Simulation summary

the gas-phase dissociative electron attachment e⁻ + Al(CF3) → Al + CF3⁻
functional: CCSD(T)//ωB97X-D3(BJ)
remark: not checked against measurements
0 K thermochemical threshold energy: 1.33 eV

gas-phase ion-pair formation e⁻ + Co(allyl) → Co⁺ + allyl⁻ + e⁻
functional: r2SCAN-D4//ωB97X-D3(BJ)
remark: not checked against measurements
0 K thermochemical threshold energy: 9.47 eV

gas-phase dissociative ionization e⁻ + SiCl2(py) → SiCl(py) + Cl⁺ + 2 e⁻, py: pyridine
functional: r2SCAN-D4//ωB97X-D3(BJ)
remark: not checked against measurements
0 K thermochemical threshold energy: 16.92 eV

gas-phase dissociative ionization e⁻ + SnH3(SMe) → SnH3 + SMe⁺ + 2 e⁻
functional: ωB97M-V//ωB97X-D3(BJ)
remark: not checked against measurements
0 K thermochemical threshold energy: 12.08 eV

the gas-phase dissociative ionization e⁻ + AlMe2(AsH3) → AlMe(AsH3) + CH3⁺ + 2 e⁻
functional: CCSD(T)//ωB97X-D3(BJ)
remark: not checked against measurements
0 K thermochemical threshold energy: 11.85 eV

TiCl₂(NH₂) + Cl⁻ channel of DEA to gaseous TiCl₃(NH₂)
functional: ωB97M-V//ωB97X-D3(BJ)
remark: not checked against measurements; unsure, as CCSD(T) disagrees
0 K thermochemical threshold energy: 0.21 eV

the gas-phase dissociative ionization e⁻ + Pd(OH) → Pd + OH⁺ + 2 e⁻
functional: ωB97M-V//ωB97X-D3(BJ)
remark: not checked against measurements
0 K thermochemical threshold energy: 15.15 eV

electron-impact ion-pair formation from gas-phase TaF₄Cl giving TaF₃Cl⁺ and F⁻
functional: CCSD(T)//ωB97X-D3(BJ)
remark: not checked against measurements
0 K thermochemical threshold energy: 10.05 eV

gas-phase dissociative ionization e⁻ + ZnEt2(NMe3) → ZnEt(NMe3)⁺ + C2H5 + 2 e⁻
functional: B2GP-PLYP-D3(BJ)//ωB97X-D3(BJ)
remark: not checked against measurements
0 K thermochemical threshold energy: 7.40 eV

dissociative electron attachment to gas-phase Si(O)H(OH) producing Si(O)H⁻ and OH
functional: r2SCAN-D4//ωB97X-D3(BJ)
remark: not checked against measurements
0 K thermochemical threshold energy: 3.40 eV

HfI + I⁻ channel of DEA to gaseous HfI₂
functional: r2SCAN-D4//ωB97X-D3(BJ)
remark: not checked against measurements
0 K thermochemical threshold energy: 0.96 eV

the gas-phase dissociative electron attachment e⁻ + NbF5(CO) → NbF4(CO) + F⁻
functional: ωB97M-V//ωB97X-D3(BJ)
remark: not checked against measurements
0 K thermochemical threshold energy: 1.85 eV

gas-phase reaction e + B(CF₃)Cl₂ → CF₃⁺ + BCl₂ + 2e
functional: B2GP-PLYP-D3(BJ)//ωB97X-D3(BJ)
remark: not checked against measurements
0 K thermochemical threshold energy: 13.27 eV

gas-phase electron-impact dissociative ionization e + Pt(CO)₂(OH₂) → Pt(CO)₂⁺ + H₂O + 2e
functional: r2SCAN-D4//ωB97X-D3(BJ)
remark: not checked against measurements
0 K thermochemical threshold energy: 9.54 eV

gas-phase electron-impact dissociative ionization MoSCl + e⁻ → S⁺ + MoCl + 2e⁻
functional: B2GP-PLYP-D3(BJ)//ωB97X-D3(BJ)
remark: not checked against measurements
0 K thermochemical threshold energy: 14.76 eV

gas-phase dissociative ionization e⁻ + HNsBu2 → CH3CH2CHNHCH(CH3)CH2CH3⁺ + CH3 + 2 e⁻, parent molecule: di-sec-butylamine
functional: r2SCAN-D4//ωB97X-D3(BJ)
0 K thermochemical threshold energy: 8.08 eV

the gas-phase dissociative ionization e⁻ + Mo(CO)3(PH3) → Mo(CO)3 + PH3⁺ + 2 e⁻
functional: r2SCAN-D4//ωB97X-D3(BJ)
remark: not checked against measurements
0 K thermochemical threshold energy: 10.96 eV

gas-phase dissociative electron attachment e⁻ + Si(nPr)Cl3 → Si(nPr)Cl2 + Cl⁻
functional: PBE0-D3(BJ)//ωB97X-D3(BJ)
remark: not checked against measurements
0 K thermochemical threshold energy: 1.17 eV

gas-phase electron-impact dissociative ionization SiOBr₂ + e⁻ → O⁺ + SiBr₂ + 2e⁻
functional: r2SCAN-D4//ωB97X-D3(BJ)
remark: not checked against measurements
0 K thermochemical threshold energy: 19.29 eV

gas-phase dissociative ionization e⁻ + Ta(NEt)Cl3 → TaCl3 + NEt⁺ (rearranged) + 2 e⁻
functional: r2SCAN-D4//ωB97X-D3(BJ)
remark: not checked against measurements; a ground state's spin is unsure
0 K thermochemical threshold energy: 12.89 eV

gas-phase dissociative electron attachment e⁻ + Mn(EtCp)2 → Mn(EtCp) + EtCp⁻
functional: r2SCAN-D4//ωB97X-D3(BJ)
remark: not checked against measurements; a ground state's spin is unsure
0 K thermochemical threshold energy: 1.39 eV

gas-phase dissociative electron attachment e⁻ + Mo(iPr)F5 → MoF5 + iPr⁻
functional: B2GP-PLYP-D3(BJ)//ωB97X-D3(BJ)
remark: not checked against measurements
0 K thermochemical threshold energy: 1.49 eV

gas-phase dissociative ionization e⁻ + PdCp → Pd + Cp⁺ + 2 e⁻
functional: r2SCAN-D4//ωB97X-D3(BJ)
remark: not checked against measurements; a structure keeps a stray imaginary mode
0 K thermochemical threshold energy: 10.32 eV

gas-phase dissociative ionization e⁻ + SnCl2(NEtMe) → SnCl2⁺ + NEtMe + 2 e⁻
functional: r2SCAN-D4//ωB97X-D3(BJ)
remark: not checked against measurements
0 K thermochemical threshold energy: 10.90 eV

gas-phase ion-pair formation e⁻ + InMe3(SMe2) → InMe2(SMe2)⁺ + CH3⁻ + e⁻
functional: r2SCAN-D4//ωB97X-D3(BJ)
remark: not checked against measurements
0 K thermochemical threshold energy: 7.73 eV

the gas-phase ion-pair formation e⁻ + AlClI → AlCl⁺ + I⁻ + e⁻
functional: ωB97M-V//ωB97X-D3(BJ)
remark: not checked against measurements
0 K thermochemical threshold energy: 7.70 eV

gas-phase dissociative electron attachment e⁻ + WF5(OtBu) → WF5 + OtBu⁻
functional: ωB97M-V//ωB97X-D3(BJ)
remark: not checked against measurements
0 K thermochemical threshold energy: 2.18 eV

gas-phase dissociative electron attachment e⁻ + RuCpCl(CO)2 → RuCp(CO)2 + Cl⁻
functional: PBE0-D3(BJ)//ωB97X-D3(BJ)
remark: not checked against measurements
0 K thermochemical threshold energy: -0.23 eV

dissociative attachment (e + Hf(SH) → SH⁻ + Hf, gas phase)
functional: B2GP-PLYP-D3(BJ)//ωB97X-D3(BJ)
remark: not checked against measurements; spin-contaminated; an atom's spin-orbit lowering may be too small; the neutral has a lower form
0 K thermochemical threshold energy: 1.62 eV

gas-phase dissociative ionization e⁻ + InMe(acac) → InMe⁺ + acac + 2 e⁻, acac: acetylacetonato
functional: B2GP-PLYP-D3(BJ)//ωB97X-D3(BJ)
remark: not checked against measurements
0 K thermochemical threshold energy: 9.80 eV

gas-phase dissociative electron attachment e⁻ + c-C4H2F4 → C4HF4 (SMILES FC1(F)[C]=CC1(F)F) + H⁻, parent molecule: 3,3,4,4-tetrafluorocyclobutene
functional: ωB97M-V//ωB97X-D3(BJ)
remark: not checked against measurements
0 K thermochemical threshold energy: 4.25 eV

gas-phase DI channel e⁻ + GeHFCl → 2e⁻ + GeFCl⁺ + H
functional: B2GP-PLYP-D3(BJ)//ωB97X-D3(BJ)
remark: not checked against measurements
0 K thermochemical threshold energy: 11.79 eV